DFT results

ZrPtS4 [Imma]; PET-MAD-S 1.6 (machine-learned potential); B_0: 43 GPa